Simulation summary

r2SCAN+SOC gives Hf2Be17 [R-3m] (r2SCAN structure) a (ρ₀λ)_a, constant mean free path of 18.3 ×10⁻¹⁶ Ω m², a ρλ along the c axis at constant λ of 18.7 ×10⁻¹⁶ Ω m² and a product of bulk resistivity and electron mean free path ρ_0λ (constant λ, conductivity averaged over directions) of 18.4 ×10⁻¹⁶ Ω m².

RPBE on rescaled r2SCAN geometries predicts that a free-standing 0.42 nm diameter [111] nanowire of NiAl [Pm-3m] (6 atoms per unit cell, composition Al3Ni3) has a N(E_F) of 0.679 states/(eV atom).

transition-state theory on optB88-vdW//r2SCAN+rVV10 gives the reaction O-H* + Ru(tmm)(CO)3 → O-Ru(CO)3(tmm·H)* (Ru(tmm)(CO)3 = tricarbonyl(trimethylenemethane)ruthenium) at a full inhibitor layer of acetic acid (bound by AcOH + OH* → C2H3O2* + H2O; 3.4 per nm²), less one molecule per cell, on amorphous SiO2 surface bearing 4.1 OH groups per nm² (1.45 nm² supercell, gas pressure 10 Pa) (remark: not checked against measurements; one patch of a glass that a learned potential made; the product can fall back, so it assumes a further step that takes 1 s; the slab has a lower form; with estimated vibrations) a log10 of the net rate per site in s⁻¹ at 150 °C, ignoring competing reactions of -7.5, a log10 of the net rate per site in s⁻¹ at 250 °C, ignoring competing reactions of -8.7 and a log10 of the net rate per site in s⁻¹ at 350 °C, ignoring competing reactions of -9.6.

ωB97X-D3(BJ) predicts that the pre-reaction complex of the gas-phase protolysis RhCl3 + CH3OH → Rh(CH3O)Cl2 + HCl (multiplicity: singlet) has a r_H–Cl (bond formed during the reaction) of 2.45 angstrom and a Mayer bond order of the H–Cl bond formed in the reaction of 0.05.

HSE06 gives Hf-site Rh (Rh_Hf) in m-HfO2 (N↑ − N↓ equivalent to 0 μB at q = -1 and 1 μB at q = -2) (remark: the carrier changes its orbital on the way; the host also self-traps holes; such barriers missed their lab check, and real ones can be far lower) a classical hole-capture energy barrier from the crossing of the configuration-coordinate curves, initial charge -2 of 1.85 eV and a hole capture barrier from Marcus theory (initial charge state -2) of 1.44 eV.

binary-encounter-Bethe (BEB) theory on Hartree-Fock orbitals with an ωB97M-V threshold gives gaseous TaCl5(OH2) (name: aquapentachlorotantalum) (remark: not checked against measurements; Hartree-Fock's electronic state may differ from DFT's) a total ionization cross section at an incident electron energy of 100 eV of 20.0 Å², a total ionization cross section at an incident electron energy of 200 eV of 15.8 Å², a total ionization cross section at an incident electron energy of 500 eV of 9.25 Å² and a total ionization cross section at an incident electron energy of 1000 eV of 5.59 Å².

LC-ωPBE predicts that a Ga dangling bond (backed by three N) near the interface of SiO2 on the polar faces of GaN (0.7 Å into the GaN from interface 1, the Ga face, (0001), of GaN against SiO2, total charge 0, reaction: Ga• + H2 → Ga-H + H) (remark: one path at one site in one model; the released atom ends up bonded, not free; more than one step, with one saddle converged; not checked against measurements) has an apparent reaction barrier measured from the isolated neutral dangling bond and gaseous H2 of 1.15 eV.

LDA predicts that TiO2 in the rutile structure with La on 2 of the Ti sites and H on 2 of the interstitial sites in 8 formula units (most stable configuration found, fully relaxed, P-1 symmetry, ideal rutile axes, a ≤ b) (remark: not checked against measurements; the rutile cell is probably only metastable; the rutile cell is partly reconstructed) has a cell parameter a of 4.984 angstrom, a lattice constant b of 5.305 angstrom, a cell length c of 2.979 angstrom, a formula-unit volume of 38.13 Å^3 and a maximum angular distortion of the unit cell from 90° of 14.0 deg.